| Formula | Space group | experiment | Method | Calculated band gap E_g [eV] |
|---|---|---|---|---|
| zinc-blende boron monophosphide | #216 | band gap = 2.0 eV (adamantine, 300 K) | PBE0 | 2.8 |